Simulation summary

orthorhombic Sn₄ZnCa₂₃O₃₂ in Cmmm was studied in GGA-PBEsol, where its shear modulus of elasticity equals 66 GPa and its Young's modulus equals 165 GPa.

BaPdGe in P213 was studied in r²SCAN, where its shear modulus of elasticity equals 21 GPa and its Young's modulus equals 58 GPa.

tetragonal CuRh₃Sc₄ in P4/mmm was studied in r²SCAN, where its shear modulus of elasticity equals 58 GPa and its Young's modulus equals 153 GPa.

chalcopyrite MgSiP₂ was studied in r²SCAN, where its shear modulus of elasticity equals 38 GPa and its Young's modulus equals 98 GPa.